{"formula": "SbFeO3", "sg": "R3c", "case": "(0001) plane strained biaxially by +0.5%", "xc": "DFT-PBEsol", "magnetic moment [Bohr magnetons per atom]": 0.0}